{"compound": "C6H8B2O4", "space_group": "P-1, no. 2", "method": "r2SCAN+rVV10", "calculated min. direct gap [eV]": 3.735}
{"compound": "FeO4", "space_group": "C2/c", "system": "at 1.5 GPa", "method": "GW (G0W0 from r2SCAN)", "calculated min. direct gap [eV]": 2.807, "50th-percentile optical transition energy [eV]": 5.069}
{"compound": "Al4SSe5", "space_group": "C2/m, no. 12", "method": "HSE06", "calculated min. direct gap [eV]": 1.420}
{"compound": "rubidium lithium platinum fluoride (RbLiPtF6)", "space_group": "P312, no. 149", "method": "PBEsol", "calculated min. direct gap [eV]": 2.812}
{"compound": "V-Mn-Fe-Sn compound VMnFeSn", "space_group": "F-43m, no. 216", "method": "HSE06", "remark": "doubtful", "calculated min. direct gap [eV]": 1.578}
{"compound": "C4H8N2O3", "space_group": "P21, no. 4", "system": "at 3 gigapascals", "method": "HSE06+D3", "calculated min. direct gap [eV]": 6.186}
{"compound": "Li3AsS3Te", "space_group": "R3m", "method": "PBEsol", "calculated min. direct gap [eV]": 1.422}
{"compound": "Al4In2As5Sb", "space_group": "P3m1, no. 156", "system": "at 4 gigapascals", "method": "r2SCAN", "calculated min. direct gap [eV]": 1.103}
{"compound": "GaAsS4", "space_group": "I-4, no. 82", "system": "cell parameters taken from InAsS4", "method": "LDA", "calculated min. direct gap [eV]": 1.874}
{"compound": "Ti2Si5C7", "space_group": "R3m, no. 160", "system": "biaxially strained by -2.25% in the (0001) plane", "method": "PBEsol", "calculated min. direct gap [eV]": 1.025}
{"compound": "silver hafnium tungsten oxide (Ag2HfWO6)", "space_group": "Fm-3m, no. 225", "method": "r2SCANh", "calculated min. direct gap [eV]": 2.906}
{"compound": "SrSiVBiO8", "space_group": "P3", "method": "LC-ωPBE", "calculated min. direct gap [eV]": 8.175}
{"compound": "Sr2Si3O8", "space_group": "C2/m", "method": "HSE06", "calculated min. direct gap [eV]": 5.915}
{"compound": "ZrOS", "space_group": "P4/nmm, no. 129", "system": "cell parameters taken from UOS", "method": "HSE06", "calculated min. direct gap [eV]": 2.034}
{"compound": "SnPt2S3Se3", "space_group": "P3m1", "method": "HSE06+D3", "calculated min. direct gap [eV]": 1.634, "mh* (harmonic average over directions) [mₑ]": 1.142}
{"compound": "Ga2Al3PAs4", "space_group": "Imm2", "method": "evGW0@r2SCAN", "calculated min. direct gap [eV]": 2.122}